First-principles data

PET-MAD-S 1.6 (machine-learned potential) gives the (100) surface plane of Cu₃Ge (copper germanide) (space group I4/mmm) (14.7 Å film) an E_surf of 1.31 J m⁻².
PBEsol+SOC predicts that neutral zirconium on the barium site (Zr_Ba) (site 2 of 2) in Ba₃ZrTi₂O₉ (barium zirconium titanium oxide) (space group P3̄m1) (30-atom cell) (remark: doubtful: the moment doesn't fit the electron count, so bands are partly filled on this k-mesh) has a calculated widest gap in the density of states around E_F of 1.883 eV and a calculated energy gap between occupied and unoccupied states of 0.000 eV.
HSE06 predicts that the (100) surface of Hf5In2 (space group C2/m) (18.9 Å film) has an E_vac − E_F of 3.64 eV.
OFR2 gives ordered Hf₀.₅Zr₀.₅Au (space group P4mm) a V/N of 19.2 Å^3/atom.
PET-OMat-S (machine-learned potential) predicts that a neutral native tellurium interstitial (Teᵢ) in Mo₃Se₄TaTe₄ (space group P1) (24-atom cell, from the pure elements) (remark: doubtful: it includes the strain energy of another functional's geometry) has a ΔE_f of 2.88 eV.
PBEsol predicts that Au substituting for Sn in Cu3Sn (space group P63/mmc) (1 in 6) has an electronic DOS in a window of about ±0.4 eV centered on the Fermi energy of 0.294 states/eV per atom.
SevenNet-0 (machine-learned potential) predicts that a neutral Al vacancy (site 2 of 4) in Al7P6As (space group Imm2) (28-atom cell, from the pure elements) has a ΔE_f of 3.48 eV.
HSEsol+SOC gives gallium incorporated on the indium sublattice (Ga_In) (site 1 of 4) in a sheet of ordered InSe₀.₇₅S₀.₂₅ (25% Ga) an ionization potential of 6.48 eV.
LDA predicts that ordered AlP₀.₂Sb₀.₈ (space group R3m) (remark: doubtful: the gap is so narrow that the bands may be inverted) has a hole conductivity effective mass (directional harmonic mean) of 0.189 m_e.
r2SCAN+D3(BJ) gives a neutral vacancy on the bismuth sublattice (V_Bi) (site 2 of 2) in RuAgBi₂O₆ (ruthenium silver bismuth oxide) (space group R3) (30-atom cell, from the pure elements) (remark: doubtful: it includes the strain energy of another functional's geometry) a ΔE_f of 4.26 eV.
SOGGA11 predicts that As₂BeSi (space group Pmn2₁) has a ΔH_f of -0.20 eV atom⁻¹.
r2SCAN+rVV10 gives a neutral F vacancy (site 1 of 6) in NaCuZr2F11 (space group P-1) (30-atom cell, from the pure elements) a ΔE_f of 4.26 eV.
DD-RSH-CAM predicts that AsSbSr₃ (space group Pmmn) has a calculated band-gap energy of 1.46 eV.
PBEsol predicts that Mn₃Co₃Si₂ (manganese cobalt silicide) (space group R3m) (remark: doubtful: the cells may be in different spin or electronic states, so their differences needn't come from the stated change) has a net magnetic moment μ of 1.00 Bohr magnetons per atom.
PBEsol predicts that a film with its surfaces parallel to the (101̄0) planes of Hf₂Si (hafnium silicide) (about 12 Å thick) has an E_vac − E_F of 3.94 eV.
r²SCAN predicts that the (112̄0) surface plane of CaCu₂As₂ (calcium copper arsenide) (space group P3̄m1) (4.0 Å film) has a mean nearest-neighbour distance of 2.435 Å, a height difference between the highest and lowest nuclei in the film of 2.089 Å and a shortest nearest-neighbor distance of 2.309 Å.